Calculated properties

Q: What does HSE06, on the structure from r2SCAN+rVV10 give for HfGe4S6 (space group #2)?
A: The ε∞ (HSE06) is 8.79.

Task: estimate the HSE06, on the structure from r2SCAN+rVV10 result for MgGeTe2 (space group #166).
Answer: ε∞ (HSE06) 15.69

Task: estimate the HSE06, on the structure from r2SCAN result for pyrochlore Gd2Mn2O7.
Answer: ε∞ (HSE06) 6.34

Task: estimate the HSE06, on the structure from r2SCAN result for ordered ZnHf0.5Ti0.5N2 (space group #7).
Answer: ε∞ (HSE06) 7.66